First-principles data

InP
functional: PBE0@PBE
computed lowest direct bandgap: 1.978 eV
experimental value: band gap 1.35 eV (sphalerite, at Γ)

MgO6Zn5 [Cm, monoclinic]
functional: DFT (PBE)
computed lowest direct bandgap: 1.098 eV

MoSeTe, 2D sheet
functional: HSE06 hybrid DFT
computed lowest direct bandgap: 1.908 eV

Al3Ga2InN6 [P3m1, trigonal], ε_biax = -2.4% in the (10-10) plane
functional: PBE+D3
computed lowest direct bandgap: 1.381 eV

Br6Cs2MgPb [Pmm2, orthorhombic]
functional: HSE06@PBE
computed lowest direct bandgap: 2.571 eV

AlBN2 [P3m1], at 4 GPa
functional: DFT (PBE)
computed lowest direct bandgap: 5.156 eV

chalcopyrite AgGaTe2
functional: PBE0@PBE
computed lowest direct bandgap: 1.765 eV
experimental value: band gap 1.32 eV (chalcopyrite, 298 K, direct)

CsRbPb2Sn2O7 [P3], +3% uniaxial strain along [1-100], other dimensions held
functional: DFT (PBEsol)
remark: doubtful: the cells may differ in a second way, such as a distortion that only some of them made, so their differences needn't come from the stated change
computed lowest direct bandgap: 2.735 eV

CuAu-ordered Ga0.5Al0.5N, ε_biax = +2% in the (001) plane
functional: DFT (PBE)
computed lowest direct bandgap: 2.567 eV

AsBiCaMn [I4/mmm, tetragonal]
functional: HSE03
remark: doubtful: the step to a band edge, which was taken from another method's bands, may not hold here
computed lowest direct bandgap: 0.189 eV

ordered In0.75Ga0.25Te, 2D sheet, keeping the In3GaSe4 lattice
functional: HSE06@PBE
computed lowest direct bandgap: 1.534 eV

3R-MoSe2 [R3m, rhombohedral]
functional: DFT (PBEsol)
computed lowest direct bandgap: 1.500 eV
experimental value: MoSe2 (P63/mmc): smallest direct gap 1.57 eV (300 K, A exciton transition energy, exciton binding not added)